Computed values

trigonal Al$_{2}$NP (P3m1, No. 156), external pressure of 5 GPa | DFT-LDA | lowest optical phonon at the zone centre (negative if imaginary) 140.8 cm⁻¹
tetragonal Ag$_{2}$RhRu (P4/mmm, No. 123) | PET-OMat-S (machine-learned potential) | lowest optical phonon at the zone centre (negative if imaginary) -71.69 cm⁻¹
orthorhombic N$_{3}$PZr (Amm2, No. 38) | PET-MAD-S 1.6 (machine-learned potential) | lowest optical phonon at the zone centre (negative if imaginary) 47.08 cm⁻¹
tetragonal HfO$_{8}$Ru$_{2}$V (P$\bar{4}$m2, No. 115) | PET-OMat-S (machine-learned potential) | lowest optical phonon at the zone centre (negative if imaginary) 57.90 cm⁻¹
Mn2SeTe (P-6m2) | PET-OMat-S (machine-learned potential) | lowest optical phonon at the zone centre (negative if imaginary) 108.8 cm⁻¹
cubic Si$_{7}$Sn (P$\bar{4}$3m, No. 215), +1% [110] uniaxial strain | DFT (PBEsol) | lowest optical phonon at the zone centre (negative if imaginary) 90.20 cm⁻¹
monoclinic F$_{6}$LaLu (P2/m, No. 10), at the lattice parameters of YLuF$_{6}$ | DFT (PBEsol) | lowest optical phonon at the zone centre (negative if imaginary) -147.9 cm⁻¹
hexagonal WSi2 (P6222), -1.5% biaxial strain in the (0001) plane | DFT (PBE) | lowest optical phonon at the zone centre (negative if imaginary) 152.9 cm⁻¹